Calculated properties

Compound, System, Method, Remark, Result
a free-standing (001) film of 2 cation layers cut from tetragonal (P42/nmc) HfO2, "indexed on a 3.6 × 3.6 × 5.2 Å cell, bare, held to its symmetry", r2SCAN+rVV10, not checked against measurements; keeps its phase only while its symmetry is held, ECoN in cation layer 1 from the surface (mean of both sides) 4.3
a free-standing (-111) film of 5 cation layers cut from monoclinic (P21/c) ZrO2, bare, r2SCAN+rVV10, not checked against measurements, ECoN in cation layer 1 from the surface (mean of both sides) 5.8; ECoN in cation layer 2 from the surface (mean of both sides) 6.8; ECoN in cation layer 3 from the surface (mean of both sides) 6.7
free-standing (110) slab of tetragonal (P42/nmc) Hf0.5Zr0.5O2 with 4 cation layers, "indexed on a 3.6 × 3.6 × 5.2 Å cell, Hf and Zr in alternate planes, in-plane lattice relaxed, with areas as cut, bare, held to its symmetry", r2SCAN+rVV10, not checked against measurements; keeps its phase only while its symmetry is held, ECoN in cation layer 1 from the surface (mean of both sides) 5.0; ECoN in cation layer 2 from the surface (mean of both sides) 6.6
"free-standing TiO2(001) thin film (rutile, P42/mnm, 10 cation layers)", bare, r2SCAN+rVV10, not checked against measurements, ECoN in cation layer 1 from the surface (mean of both sides) 3.9; ECoN in cation layer 2 from the surface (mean of both sides) 4.8; ECoN in cation layer 3 from the surface (mean of both sides) 5.2; ECoN in cation layer 4 from the surface (mean of both sides) 5.4; ECoN in cation layer 5 from the surface (mean of both sides) 5.5